Calculated properties

r²SCAN predicts that Ra₂NbF₈ (space group #8) has a magnitude of ms(Nb) with SOC of 0.49 μ_B.

r2SCAN+U predicts that SrNpO₂(SeO₃)₂ (space group #2) has a magnitude of ms(Np) with SOC of 0.72 μ_B.

r²SCAN gives Fe₄Ni₇Ir (space group #2) a magnitude of ms(Fe) with SOC of 3.04 μ_B, a magnitude of ms(Ni) with SOC of 0.78 μ_B, a magnitude of ms(Ir) with SOC of 0.58 μ_B and a net spin moment with SOC of 17.31 μB per formula unit.

r2SCAN+rVV10 predicts that MnAt₂ (space group #164) has a magnitude of ms(Mn) with SOC of 4.54 μ_B.

r²SCAN predicts that Ti₂AuZn₃ (space group #69) has a magnitude of ms(Ti) with SOC of 0.75 μ_B.

r²SCAN predicts that Li₄U₃TiS₈ (space group #166) has a magnitude of ms(U) with SOC of 2.21 μ_B, a magnitude of ms(Ti) with SOC of 1.30 μ_B and a net spin moment with SOC of 9.67 μB per formula unit.

r2SCAN+U gives CuPtO2 (space group Pmmm) a magnitude of ms(Cu) with SOC of 0.44 μ_B.

r²SCAN gives CaFe4Sb12 (space group Im-3) a magnitude of ms(Fe) with SOC of 1.46 μ_B.

r2SCAN+U+rVV10 gives Cs₂MnI₅ (space group #123) a magnitude of ms(Mn) with SOC of 4.40 μ_B and a net spin moment with SOC of 4.16 μB per formula unit.

r2SCAN+rVV10 gives Rb₃PuSb₂Te₆ (space group #12) a magnitude of ms(Pu) with SOC of 4.80 μ_B.

r²SCAN gives Y₁₂Fe₆Sn (space group #204) a magnitude of ms(Fe) with SOC of 2.24 μ_B and a net spin moment with SOC of 8.84 μB per formula unit.

r2SCAN+rVV10 predicts that Cs₂ReI₄Cl₂ (space group #12) has a magnitude of ms(Re) with SOC of 1.77 μ_B.

r²SCAN predicts that UCoSn (space group #189) has a magnitude of ms(U) with SOC of 2.07 μ_B and a net spin moment with SOC of 2.04 μB per formula unit.

r²SCAN predicts that NaAgUS₃ (space group #11) has a magnitude of ms(U) with SOC of 1.76 μ_B and a net spin moment with SOC of 1.89 μB per formula unit.

r²SCAN gives Zr₂Cr₃Ir (space group #63) a magnitude of ms(Zr) with SOC of 0.20 μ_B, a magnitude of ms(Cr) with SOC of 2.41 μ_B and a net spin moment with SOC of 1.91 μB per formula unit.

r²SCAN predicts that HfCoRuIn (space group #216) has a magnitude of ms(Co) with SOC of 1.00 μ_B.

r²SCAN gives W₃Fe (space group #65) a magnitude of ms(Fe) with SOC of 2.63 μ_B.

r2SCAN+U+rVV10 gives Cs₂TlVBr₆ (space group #225) a magnitude of ms(V) with SOC of 1.86 μ_B.

r²SCAN gives Rb₂OsF₆ (space group #139) a magnitude of ms(Os) with SOC of 0.89 μ_B.

r2SCAN+U+rVV10 gives PbInVCl₆ (space group #149) a magnitude of ms(V) with SOC of 1.77 μ_B and a net spin moment with SOC of 2.00 μB per formula unit.

r²SCAN predicts that Ba₂La₄CuPtO₁₀ (space group #65) has a magnitude of ms(Cu) with SOC of 0.61 μ_B and a net spin moment with SOC of 1.00 μB per formula unit.

r²SCAN gives Ta₂MnCo (space group #225) a magnitude of ms(Co) with SOC of 1.57 μ_B and a net spin moment with SOC of 1.74 μB per formula unit.

r²SCAN predicts that plutonium(III) chloride (space group #176) has a magnitude of ms(Pu) with SOC of 4.63 μ_B and a net spin moment with SOC of 4.85 μB per formula unit.

r²SCAN predicts that CsRuTeO₆ (space group #74) has a magnitude of ms(Ru) with SOC of 1.36 μ_B.